DFT results

PBEsol gives intermetallic V5MoNi2 [P-4m2] a bulk modulus of 226 GPa.
PBEsol gives YHfZr [P3m1] a bulk modulus of 72 GPa.
PET-OMat-S (machine-learned potential) gives intermetallic Mg2Pb3 [R-3m] a bulk modulus of 38 GPa.
PBEsol gives Ba2ZnAsP [Ima2] a bulk modulus of 43 GPa.
HSE06 predicts that AuAt [F-43m] has a bulk modulus of 35 GPa.
BLYP+D3(BJ) predicts that calcium bismuth oxide (CaBi2O6) [P-31m] (remark: doubtful: it relaxed to a cell whose proportions differ from the given one's by over 8%) has a bulk modulus of 82 GPa.
PBEsol predicts that ScYN2 [P-3m1] has a bulk modulus of 188 GPa.
PBEsol gives rubidium strontium tantalum oxide (RbSr2TaO5) [Immm] a bulk modulus of 105 GPa.
PBEsol gives intermetallic TaRuPtNi [Pmmm] a bulk modulus of 284 GPa.
HSE06 predicts that CdNbNi2 [P4/mmm] has a bulk modulus of 153 GPa.
HSE06 gives Zn2Ge [Fm-3m] a bulk modulus of 68 GPa.
PBEsol predicts that magnesium tin nitride (MgSnN2) [Cm] has a bulk modulus of 126 GPa.
MACE-MPA-0 (machine-learned potential) gives ZnMg4Se2Te3 [I-4m2] a bulk modulus of 42 GPa.
MACE-MPA-0 (machine-learned potential) predicts that InAl6P7 [Imm2] has a bulk modulus of 92 GPa.
HSE06 predicts that intermetallic AuAg2Zn [P4/mmm] has a bulk modulus of 105 GPa.
LDA gives Ir2ZnGa [P4/mmm] a bulk modulus of 263 GPa.
optPBE-vdW predicts that LaGaIn2O6 [R-3] has a bulk modulus of 118 GPa.
PET-OMAD-S (machine-learned potential) gives BeSiBiSb [Cc] a bulk modulus of 53 GPa.
PBEsol predicts that HfNb3Si2C6 [P3m1] has a bulk modulus of 193 GPa.
HSEsol+SOC predicts that cesium potassium gold arsenide (CsKAuAs) [Ama2] has a bulk modulus of 20 GPa.
PBEsol gives vanadium gallium tin carbide (V4GaSnC2) [P-6m2] a bulk modulus of 181 GPa.
PBEsol gives Be2Ge2P3As [C2] a bulk modulus of 86 GPa.
PBEsol gives In3P2As [C2/m] a bulk modulus of 56 GPa.
Experimentally, MgSiO3 (low-pressure clinoenstatite) has a bulk modulus of 108.5 GPa (300 K, isothermal). rigid-ion Morse (force field) predicts that MgSiO3 [C2/m] has a bulk modulus of 145 GPa.
SevenNet-0 (machine-learned potential) predicts that scandium zirconium tin nitride (ScZrSnN) [P-6m2] has a bulk modulus of 135 GPa.
PET-MAD-S 1.6 (machine-learned potential) predicts that indium gallium aluminum antimonide (InGa5AlSb7) [R3m] has a bulk modulus of 47 GPa.
PBEsol predicts that intermetallic MnCu2Al3 [Cmmm] has a bulk modulus of 131 GPa.
PET-OMat-S (machine-learned potential) gives scandium aluminum silicide (ScAlSi) [Cmcm] a bulk modulus of 95 GPa.
PET-OMat-S (machine-learned potential) predicts that intermetallic ScPtCu [I4mm] has a bulk modulus of 120 GPa.
PBEsol gives strontium scandium tantalum oxide (Sr2ScTaO6) [P4/mmm] a bulk modulus of 164 GPa.
PBEsol gives OsSi4Sb4 [P1] a bulk modulus of 90 GPa.
MACE-MPA-0 (machine-learned potential) gives indium gallium aluminum antimonide (InGaAlSb3) [Cm] a bulk modulus of 47 GPa.